{"compound": "ordered Ge2Sn0.5Si0.5N4", "space_group": "I-4, no. 82", "method": "RPBE", "remark": "doubtful: it includes the strain energy of another functional's geometry", "mixing energy relative to Ge2SiN4 and Ge2SnN4 in the I-42d structure [meV per atom]": 48.61}
{"compound": "BiSb3Te6", "space_group": "Cm, no. 8", "system": "isolated sheet, 2 layers", "method": "PBEsol+D3", "VBM depth below vacuum [eV]": 4.78}
{"compound": "Ga8Te3Se3S2", "space_group": "P3m1", "system": "neutral Ga vacancy (site 2 of 8), 48-atom cell", "method": "PBE+D3(BJ)", "calculated electronic gap between occupied and empty levels [eV]": 0.000}
{"compound": "(110)-oriented chalcopyrite-type zinc tin antimonide surface", "system": "4.4 Å film", "method": "DFT-r2SCAN", "average nearest-neighbor distance ⟨d_NN⟩ [Å]": 2.667, "geometric slab thickness excluding atomic radii [Å]": 2.976, "shortest nearest-neighbor distance [Å]": 2.602}